DFT results

| Crystal | Symmetry | Functional | Result |
|---|---|---|---|
| Na2AgInBr6 | R3 | r2SCAN+rVV10 | electron mass (in the ab plane) 0.46 m_e; electron mass (along c) 0.37 m_e |
| orthorhombic KYMnSe<sub>3</sub> | Cmcm, No. 63 | r2SCAN+rVV10 | electron mass (along c) 2.1 m_e; electron mass (along a) 2.2 m_e; electron mass (along b) 16 m_e |
| trigonal CaMgCdCl<sub>6</sub> | P-31c, No. 163 | r2SCAN+rVV10 | electron mass (in the ab plane) 0.55 m_e; electron mass (along c) 0.60 m_e |
| orthorhombic CsHgSbTe<sub>3</sub> | Cmc2<sub>1</sub>, No. 36 | r2SCAN+rVV10 | electron mass (along c) 0.049 m_e; electron mass (along a) 0.67 m_e |
| orthorhombic BaCaZnP<sub>2</sub> | Cmc2<sub>1</sub>, No. 36 | r2SCAN+rVV10 | electron mass (along a) 0.16 m_e; electron mass (along c) 0.70 m_e; electron mass (along b) 1.0 m_e |
| tetragonal V<sub>4</sub>Rh<sub>5</sub>Sb<sub>5</sub> | I-4, No. 82 | r²SCAN | electron mass (in the ab plane) 1.9 m_e; electron mass (along c) 0.73 m_e |
| monoclinic NaMg<sub>3</sub>(HAsO<sub>4</sub>)<sub>2</sub>(AsO<sub>4</sub>) | C2/c, No. 15 | r²SCAN | electron mass (at 25° from [101]) 0.43 m_e; electron mass (along b) 0.44 m_e; electron mass (at 9° from [10−1]) 0.48 m_e |
| monoclinic TlPb<sub>2</sub>LaSe<sub>4</sub> | P2/m, No. 10 | r2SCAN+rVV10 | electron mass (along b) 0.27 m_e; electron mass (at 9° from [101]) 0.65 m_e; electron mass (at 10° from [10−1]) 2.9 m_e |